Calculated properties

bismuth in place of an nickel atom in amorphous Ni55W45, averaged over the different sites by PBEsol on r²SCAN geometries (remark: not checked against measurements; a learned potential made the glass) => substitution energy relative to bulk Bi and bulk Ni 2.52 eV
gaseous BH3(thf), name: trihydrido(tetrahydrofuran)boron by G0W0@ωB97X-D3(BJ)//ωB97X-D3(BJ) (remark: not checked against measurements) => ionization energy of occupied level 12, counted from the highest, degenerate levels grouped 20.6 eV, ionization energy of occupied level 13, counted from the highest, degenerate levels grouped 21.1 eV, ionization energy of occupied level 14, counted from the highest, degenerate levels grouped 24.8 eV, ionization energy of occupied level 15, counted from the highest, degenerate levels grouped 25.9 eV, ionization energy of occupied level 16, counted from the highest, degenerate levels grouped 33.6 eV